First-principles data

When aqueous [Fe(C5H7O2)(OH)(H2O)3]⁺ (octahedral, sextet, ligand bound by 2 carbonyl O; ligand, in any protonation state: acetylacetonate) is calculated with B3LYP-D4/C-PCM with no outer waters, the O–H bond length for the most positively charged H is 0.972 Å, the ZPVE is 518.0 kJ mol⁻¹ and the number of atoms coordinated to Fe is 6.
When the aqueous [Ti(C6H6NO6)(OH)(H2O)] complex (distorted octahedral, singlet, ligand bound by 1 amine N and 3 carboxyl O; ligand, in any protonation state: nitrilotriacetate) is calculated with B3LYP-D4/C-PCM with no outer waters, the shortest Ti–O(carboxyl) bond length is 1.924 Å, the d_max(Ti–O_carboxyl) is 1.929 Å, the Ti–N(amine) bond length is 2.342 Å, the Ti–OH bond length is 1.780 Å and the Ti–O(water) bond distance is 2.115 Å.
We ran rev-vdW-DF2 on Al/Rh-terminated RhAl(110) with adsorbed AlCl4 (remark: some starts fell apart, so it may be short-lived) and found that its q_ads (Bader) is -0.68 e, its work-function difference between the surface with and without the adsorbate, one adsorbate per 1.01 nm² is 0.51 eV and its top harmonic vibrational frequency of the adsorbed species is 555 cm-1.
We ran rev-vdW-DF2 on Cu substituting for one Ir atom at a depth of 3.8 Å in Ir(100) (remark: the real surface reconstructs, unlike this one) and found that its Δz of Cu from the topmost clean-surface atoms (positive outward) is -3.78 Å, its shift of Cu from its lattice site is 0.01 Å, its nearest Cu–Ir separation is 2.73 Å, its QTAIM charge of Cu is 0.32 e and its maximum relaxation distance of any host atom is 0.02 Å.
We ran RPBE//r2SCAN+rVV10 on the etch step (*Si)SiH(OH)2 + HF(g) + H2O(g) → *SiH + H2O(g) + SiHF(OH)2(g) (HF breaking the last Si-Si back bond, with H2O as the proton's relay) on Si(111), with one H on each top Si atom (1.15 nm² cell) (remark: not checked against measurements) and found that its E_coads of both molecules before reaction (negative if bound) is -0.58 eV, its energy of the separated products relative to the separated reactants is -1.53 eV, its E(adsorbed products) − E(separated reactants) is -1.44 eV and its desorption energy of the two gaseous products together is -0.10 eV.
When a vacant O site near the interface of (001)-oriented monoclinic HfO2 on amorphous SiO2 (distance to interface 2 = 1.9 Å, in a-SiO2, Si coordination number 2) is calculated with HSE06 (remark: one site in one model; a metastable level; a nearby site is lower; a lower state of another sort isn't counted; this method missed its lab check; includes rebonding), the mass-weighted distortion ΔQ (+2/+1) is 18.1 amu^½ Å.
When the gas-phase dissociation HfPh(OMe)3⁺ (rearranged) → Hf(OMe)3⁺ + Ph is calculated with ωB97M-V//ωB97X-D3(BJ) (remark: not checked against measurements), the 0 K dissociation energy is 1.98 eV.
When an O atom (bonded to 1 Ga and 2 Zn; to 1 In, 1 Ga and 1 Zn without the defect; 3.02 Å from the defect) at interstitial H (charge -1; as a hydroxyl; nearest metals Zn at 2.4 Å, Ga at 2.5 Å, In at 2.7 Å, In at 2.7 Å and In at 2.7 Å) in amorphous In-Ga-Zn-O (In:Ga:Zn = 2:1:3) is calculated with LAK on r2SCAN geometries (remark: such values missed their lab check; a learned potential made the glass; metals trap two of the electrons, and in HSE06 such forms are almost never as stable as charge +1; includes a lasting rearrangement of the glass), the ¹⁷O QCC (C_Q) is -1.56 MHz.
When HI adsorbed on Si-terminated ZrSi2(021) (axes c < a < b) is calculated with r2SCAN+rVV10//rev-vdW-DF2 (remark: the same calculation in rev-vdW-DF2 missed its lab check), the E_ads (negative if bound) is -0.47 eV.
We ran r2SCAN+rVV10 on Hf0.5Zr0.5O2 with the monoclinic P21/c structure, Sc acceptors on 18.8% of the cation sublattice, O-site vacancies (4.69%) providing charge compensation (no applied stress, one SQS realization with cell contents Hf13Zr13Sc6O61) (remark: not checked against measurements) and found that its average ion-clamped dielectric constant ε∞ is 4.59.
We ran CCSD(T)//ωB97X-D3(BJ) on the gas-phase dissociative ionization e⁻ + RuCl2 → RuCl⁺ + Cl + 2 e⁻ (remark: not checked against measurements) and found that its 0 K thermochemical limit for the reaction is 12.17 eV.
When germanium replacing one molybdenum atom 0.1 Å below the tetragonal MoSi2(110) surface terminated by molybdenum and silicon is calculated with rev-vdW-DF2 (remark: this method missed its lab check on pure metals), the Ge_Mo defect formation energy with chemical potentials from solid Ge and solid Mo is 1.47 eV and the energy change on moving the impurity to this site from an equivalent site 4.6 Å below the surface is -3.33 eV.
We ran HSE06-D3(BJ)//r2SCAN+rVV10 on HfCl4 adsorbed on a full inhibitor layer of butanal (bound by butanal + H* → C4H9O*; 3.0 per nm²), less one molecule per cell, on hydroxylated m-ZrO2(-111) surface (4.5 bridging OH/nm²) (in-plane cell area 1.33 nm²) (remark: not checked against measurements; includes a rearrangement of the surface) and found that its molecular adsorption energy (negative if bound) is -3.34 eV.
When the etch step (*Ge)(*GeH)2GeF + H2O(g) → (*Ge)(*GeH)GeF(OH) + *GeH2 (H2O breaking the Ge-Ge chain bond) on Ge(110), with one H on each top Ge atom (1.36 nm² cell) is calculated with r2SCAN+rVV10, the ΔZPE‡ (relative to the adsorbed state) is -0.14 eV, the ZPE(TS) − ZPE(separated reactants) is -0.07 eV, the ZPE correction to E_ads (before reaction) is 0.07 eV and the zero-point energy difference, product minus isolated reactants is 0.00 eV.
When HfCl4 adsorbed on a full inhibitor layer of acetylacetone (enol) (bound by Hacac + NH2* → C5H7O2* + NH3; 3.4 per nm²), less one molecule per cell, on amorphous Si3N4 surface with 4.3 NH2 nm⁻² and 4.3 NH nm⁻² (in-plane cell area 1.16 nm²) is calculated with optB88-vdW//r2SCAN+rVV10 (remark: not checked against measurements; one patch of a glass that a learned potential made; the slab has a lower form), the molecular adsorption energy (negative if bound) is -1.56 eV.
When a 4-atom Ti cluster on graphene (lowest form found, unreacted with the surface) is calculated with PBEsol (remark: the same calculation in r2SCAN+rVV10 missed its lab check), the binding energy per atom relative to isolated adatoms (positive = bound) is 1.64 eV, the dissociation energy for loss of one atom as an isolated adatom is 2.04 eV, the energy per atom relative to the bulk metal is 2.09 eV, the cohesive energy per atom of the adsorbed cluster, including its bonding to the surface, vs. free atoms (positive = bound) is 3.74 eV and the energy to split into supported clusters of 2 and 2 atoms is 2.38 eV.